{"compound": "cesium iron iodide CsFeI3", "space_group": "No. 15", "method": "r²SCAN+U+rVV10", "heat capacity per unit mass at constant volume and 298 K [J/g·K]": 0.216}
{"compound": "NaSbO2", "space_group": "No. 15", "method": "r2SCAN meta-GGA", "heat capacity per unit mass at constant volume and 298 K [J/g·K]": 0.472}